Computed values

Calculations on GeMoSi5W2 (C2, No. 5) with PET-MAD-S 1.6 (machine-learned potential) yield a bulk elastic modulus of 193 GPa.